DFT results

Crystal & Symmetry & Case & Theory & Remark & Result \\
\hline
TiN & Fm-3m & free-standing 0.75 nm thick (110) film, 5 atomic layers, 300 K, current along [001] & r²SCAN & not checked against measurements & width-normalized ballistic conductance at ΔEF = -0.2 eV 8.28 G₀/nm; width-normalized ballistic conductance at ΔEF = -0.1 eV 7.85 G₀/nm; width-normalized ballistic conductance at ΔEF = +0.1 eV 8.32 G₀/nm; width-normalized ballistic conductance at ΔEF = +0.2 eV 10.1 G₀/nm \\
bare TiSi2(001) in the C54 phase & - & reaction Mo(C6H6)2 → C12H11Mo* + H* (by C-H scission), 1.57 nm² periodic slab, gas held at 10 Pa & transition-state theory on optB88-vdW//r²SCAN+rVV10 & r2SCAN+rVV10 missed its lab check on sticking probabilities; a lower, reacted state exists; a structure isn't fully relaxed; the saddle may be that of another motion; the slab has a lower form & log10 of the reactive sticking coefficient at 250 °C -8.3 \\
reaction HfCpN* → HfN* + (Cp)* on Hf/N-terminated HfN(100) & - & - & r²SCAN+rVV10//rev-vdW-DF2 & the same calculation in rev-vdW-DF2 missed its lab check; the program warned about an electronic state; DFT didn't follow the whole path & ETS − EIS, with the adsorbed reactant as initial state 0.92 eV \\
Hf–N bond breaking by HF2⁻(aq) in the Hf(OH)3-NH2 cluster model of an oxidized Hf nitride surface & - & 3 added explicit waters, c(etchant) = 1 mol/L, via initial addition of the new group to the metal & ωB97M-V/C-PCM//B3LYP-D4 & this method missed its lab check; the change with temperature is unreliable; the metal has fewer neighbors than in many solids, so may react far more easily than its film; the metal may hold too few waters; ωB97M-V's barriers on metals are below measured ones & lg(k/s⁻¹) per bond from Eyring theory at 80 °C and c(etchant) = 1 mol/L 3.2 \\
alpha-cristobalite SiO2 (101) surface carrying 4.9 × 10¹⁴ single silanols/cm² & - & band of the bend of OH bonded to Si (2 modes per cell) at the reacting site after the step O-H* + Si(nPr)Cl3 → O-Si(nPr)Cl2* + HCl, simulation cell of 1.6 nm² & GGA-PBEsol & not checked against measurements; the product may have lower forms; less sure, as it couples to atoms that were held & IIR per cell (E ⊥ surface) 60 km/mol \\
isolated slab with 8 metal-atom layers built from bulk P42/nmc ZrO2 in the (112) orientation & - & Miller indices referred to a 3.6 × 3.6 × 5.2 Å cell, 1 NH3 adsorbed per 37 Å² surface cell on each side & one-shot HSE06 on r²SCAN+rVV10 orbitals and geometries & not checked against measurements & ΔE_bulk of the parent phase relative to the m-phase (P21/c) 96.6 meV per cation \\
4H-silicon carbide & P63mc & W_i, 4H polytype, charge +3, spin 1/2, about Cs symmetry, nucleus: W with 6 C at 1.98 to 2.48 Å and 5 Si at 2.25 to 2.50 Å, part of the defect and with the most spin & DD-PBE0 on HSE06 geometries & transition-metal guests' couplings missed their lab check; much of the isotropic part may be the PAW potential's error; the PAW potential made test molecules' isotropic parts too large; the orbital term is left out, and may be large; the isotropic part lacks core polarization & ¹⁸³W Fermi contact coupling a_iso -78.5 MHz \\
three-N-backed Al dangling-bond trap near Si3N4 on polar-face Al0.25Ga0.75N & - & 0.7 Å into the Al0.25Ga0.75N from interface 1, the metal face, (0001), of Al0.25Ga0.75N against Si3N4, total charge 0, reaction: among the atoms of Al-H + HF, a step that breaks Al-H and N-H and forms H-H & HSE & one path at one site in one model; a more direct path may be much lower; not checked against measurements & forward reaction barrier 0.37 eV; Ea,rev 0.54 eV \\
single Ni atom on free-standing graphene with a 3-atom vacancy cluster (trivacancy) & - & where the atom settles on the sheet & r²SCAN+rVV10 & - & net Bader charge of Ni 0.68 e; Ni magnetic moment (Hirshfeld) 0.00 μB; total magnetic moment 0 μB; shortest nickel–carbon distance 1.78 Å \\
amorphous Ga-Zn oxide (Ga:Zn = 1:5) & - & Zn atom (neighbours O at 1.89, 1.95 and 1.99 Å; H at 1.66 Å; nearest metal Zn at 3.10 Å; 1.66 Å from the defect) at an O vacancy holding two H (charge 0; as two H on metals; the missing O was bonded to 4 Zn; nearest metals Zn at 1.7 Å, Zn at 1.8 Å, Zn at 2.8 Å, Zn at 2.9 Å and Zn at 3.7 Å) & LAK ΔSCF on r²SCAN geometries & not checked against measurements; a learned potential made the glass & Zn 2p BE shift vs. mean Zn BE of the defect-free film -0.11 eV \\
wurtzite Al0.67Sc0.33N in which Ca replaces 12.5% of the cations and 4.17% of the N sites are left vacant for charge compensation & - & stress-free, Al26Sc16Ca6N46 SQS supercell, one configuration & HSE & - & κ⊥ (static, perpendicular to c, fixed strain) 10.02; static dielectric tensor component ε33 at fixed strain 16.03 \\
Si•(O₂Si) dangling bond near the Si(110)/SiO2 boundary & - & 1.4 Å into the amorphous SiO2 from interface 1, total charge 0, reaction: Si• + H2O → Si-OH + H & LC-ωPBE & one path at one site in one model; the released atom ends up bonded, not free; an end point may not be fully relaxed; more than one step, with one saddle converged; not checked against measurements & Ea,rev 1.13 eV \\
bare Ru(0001) & - & inhibitor layer of pyridine (bound by pyridine → pyridine*), 1.57 nm² cell & RPBE//r²SCAN+rVV10 & r2SCAN+rVV10 missed its lab check on layers' densities and losses & saturation density of molecules, until sites are exhausted or further molecules bind over 1.1 eV more weakly than the first 3.2 molecules per nm² \\
adsorbed CH2CHOH on Mo(110) & - & - & rev-vdW-DF2 & - & shortest adsorbate-to-substrate C–Mo bond distance 2.17 Å; shortest adsorbate-to-substrate H–Mo bond distance 2.06 Å; shortest adsorbate-to-substrate O–Mo bond distance 2.28 Å; max. C-H bond length (adsorbate) 1.15 Å; d(C–C) in the adsorbate 1.50 Å; d(C–O) in the adsorbate 1.47 Å \\
amorphous InGaZnO4 (cooled at 270 K/ps) & - & Zn atom (bonded to 4 O; 3.58 Å from the defect) at interstitial H (charge -1; as H on metal; nearest metals Zn at 1.6 Å, In at 2.1 Å, Ga at 2.3 Å, Ga at 2.9 Å and Ga at 3.0 Å) & r²SCAN & not checked against measurements; a learned potential made the glass; usually not the lowest form at this charge; without the cell's charged background, about 0.2 eV higher per unit of positive charge; with the core hole its sign may differ & initial-state Zn 1s core-level binding energy shift relative to the Zn average in the defect-free film 0.00 eV; initial-state contribution to the Zn 1s binding energy shift, referenced to the same atom with no defect present -0.06 eV \\
an O vacancy with added H near the interface of amorphous SiO2 on amorphous InGaZnO4 (model 2) & - & 1.3 Å into the amorphous InGaZnO4 from interface 2 & HSE & one site in one model; a lower structure may be missing; the passivant doesn't stay bonded at the defect; its depth differs with its charge; not checked against measurements & passivation reaction energy at the midgap Fermi level of amorphous InGaZnO4, chemical potential set by H2 molecules (negative if exothermic) -2.47 eV \\
P + Rb system (two neutral atoms in free space) & - & collision treated classically, repulsive wall only, lowest state found, as a function of relative translational energy & scalar-relativistic CCSD(T) & not checked against measurements & transport cross section at 100 eV 4.03 Å²; transport cross section at 300 eV 2.32 Å²; transport cross section at 1000 eV 1.09 Å²; transport cross section at 3000 eV 0.514 Å² \\
amorphous mixed oxide of indium, gallium and zinc in the atomic proportions 4:2:3 & - & Ga atom (bonded to 5 O; 3.86 Å from the defect) at interstitial H (charge -1; as H on metal; nearest metals In at 1.8 Å, Ga at 2.3 Å, Ga at 2.7 Å, Zn at 2.8 Å and Zn at 3.0 Å) & r²SCAN & not checked against measurements; a learned potential made the glass; usually not the lowest form at this charge; without the cell's charged background, about 0.2 eV higher per unit of positive charge; with the core hole its sign may differ & initial-state Ga 1s core-level binding energy shift relative to the Ga average in the defect-free film 0.17 eV; initial-state contribution to the Ga 1s binding energy shift, referenced to the same atom with no defect present 0.04 eV \\
amorphous SiO2 with one OH group to six Si (modelled as Si36O75H6) & - & reaction Si-OH + HF → Si-F + H2O of one molecule with one Si-OH bond, at one 1.61 Å bond picked as typical, with the attacked Si bonded to 4 O, and the leaving O to 1 H and 1 Si at an angle of 127° to the bond, at the transition state & r²SCAN+rVV10 & the glass is a bond-switching model; the highest of 2 saddles & partial charge of the attacked silicon from Bader analysis 3.27 e; atoms-in-molecules (AIM) net charge of the leaving oxygen -1.43 e; Bader charge on the F atom of the molecule -0.81 e; Bader charge on the transferred H atom 0.69 e \\
the gas-phase reaction MgCp(OiPr) → MgCp + OiPr & - & - & a collision-limit estimate on CCSD(T)//PBE0-D3(BJ) & not checked against measurements & log₁₀ of the upper-bound high-pressure-limit rate coefficient in s⁻¹ at 200 °C -27.6; log₁₀ of the upper-bound high-pressure-limit rate coefficient in s⁻¹ at 300 °C -19.7; log₁₀ of the upper-bound high-pressure-limit rate coefficient in s⁻¹ at 400 °C -14.1 \\
I + Au system (two neutral atoms in free space) & - & lowest-lying state found, central collision (b = 0), energy in the centre-of-mass frame & scalar-relativistic Hartree-Fock & not checked against measurements & internuclear separation at closest approach for E = 1000 eV 0.777 Å; internuclear separation at closest approach for E = 3000 eV 0.570 Å \\
cyclo[CH(SiI3)CHCHCHCH] adsorbed on Ni/Si-terminated NiSi(010) (axes b < a < c) & - & - & rev-vdW-DF2 & - & shortest adsorbate-to-substrate I–Ni bond distance 2.72 Å; shortest adsorbate-to-substrate C–Ni bond distance 2.18 Å; shortest adsorbate-to-substrate C–Si bond distance 1.92 Å; max. I-Si bond length (adsorbate) 2.55 Å; d(Si–C) in the adsorbate 1.89 Å; max. C-C bond length (adsorbate) 1.56 Å \\
the gas-phase dissociative electron attachment e⁻ + Si(SiMe3)F3 → Si(SiMe3)F2 + F⁻ & - & - & ωB97M-V//ωB97X-D3(BJ) & not checked against measurements & thermochemical threshold Eth(0 K) 3.50 eV \\
wurtzite AlN co-doped with Zn (12.5% of cation sites) and Si (12.5% of cation sites) & - & stress-free, Al36Zn6Si6N48 SQS supercell, one configuration & HSE06 on r²SCAN+rVV10 geometries & this method missed its lab check & calculated energy band gap (counting any defect levels) 4.08 eV \\
fluorite calcium fluoride & - & P_F, optimal growth conditions for doping, P at -0.14 eV and F at -5.08 eV on a chemical-potential scale where the pure elements are 0 & r²SCAN with HSE06 band edges & an unsure finite-size correction; not checked against measurements & E_form at the VBM (q = +6) -14.36 eV; E_form at the VBM (q = +5) -11.96 eV; E_form at the VBM (q = +4) -11.30 eV; E_form at the VBM (q = +3) -7.37 eV \\
SrTiO3 & Pm-3m & cubic perovskite structure, in shear on (001) along [110], other stresses relaxed & RPBE & the same calculation in r2SCAN missed its lab check; in r2SCAN the structure is unstable, or nearly so, even before it's strained; earlier instabilities weren't tested & theoretical shear strength at the first true-stress peak 27.1 GPa \\
clean β-Si3N4(0001) surface & - & etch step CH3F(g) → CH3 (on 1 N) + F (on 1 Si) (CH3F breaking its C-F bond), in-plane cell area of 1.50 nm² & transition-state theory on rev-vdW-DF2//r²SCAN+rVV10 & not checked against measurements; a lower path may exist; the surface is metastable, as it has a lower form & log base 10 of the number of barrier crossings per second per open site from the gas at 600 °C and 1 Torr 4.4; decadic logarithm of the barrier-crossing rate constant in s⁻¹ from the adsorbed state at 25 °C 3.4; decadic logarithm of the barrier-crossing rate constant in s⁻¹ from the adsorbed state at 250 °C 7.3; decadic logarithm of the barrier-crossing rate constant in s⁻¹ from the adsorbed state at 600 °C 9.5 \\
interstitial K in fluorinated silica glass (SiOF) containing 7% F & - & εF = Eg/2, referenced to the VBM & r²SCAN & not checked against measurements; the glass is a bond-switching model & most stable charge state 1 e \\
RhH(PF3)4* on the Si-terminated RhSi(011) surface (MnP structure type, axes b < a < c) & - & - & detailed balance with unit sticking on r²SCAN+rVV10//rev-vdW-DF2 & the same calculation in rev-vdW-DF2 missed its lab check on binding energies & log10 of the thermal desorption rate constant k_des in s⁻¹ at 200 °C 9.6; log10 of the thermal desorption rate constant k_des in s⁻¹ at 300 °C 10.9; log10 of the thermal desorption rate constant k_des in s⁻¹ at 400 °C 11.8 \\
the gas-phase dissociative electron attachment e⁻ + NiF(acac) → NiF + acac⁻ & - & acac: acetylacetonato & r²SCAN-D4//ωB97X-D3(BJ) & not checked against measurements; an electronic state is unsure & thermochemical threshold Eth(0 K) 1.83 eV \\
OH-terminated amorphous TiO2 (4.1 OH nm⁻²) & - & reaction O-H* + Ti(NMe2)4 → O-Ti(NMe2)3* + HNMe2 (Ti(NMe2)4 = tetrakis(dimethylamido)titanium) at a full inhibitor layer of acetic acid (bound by AcOH + OH* → C2H3O2* + H2O; 4.1 per nm²), less one molecule per cell,, 1.46 nm² periodic slab, gas held at 10 Pa & transition-state theory on optB88-vdW//r²SCAN+rVV10 & not checked against measurements; from a constrained structure, not a true saddle; one patch of a glass that a learned potential made; with estimated vibrations & Arrhenius activation energy at 250 °C, relative to the adsorbed state 0.17 eV; decadic logarithm of the rate coefficient in s⁻¹ for reaction out of the adsorbed state at 250 °C 5.9; log10 of the rate constant of the reverse reaction in s⁻¹ at 250 °C -1.8; log10 of the reactive sticking coefficient at 250 °C -3.4 \\
TiF3(AsH3) + F channel of gas-phase TiF4(AsH3) dissociation & - & - & PBE0-D3(BJ)//ωB97X-D3(BJ) & not checked against measurements & bond dissociation energy at 0 K 5.41 eV \\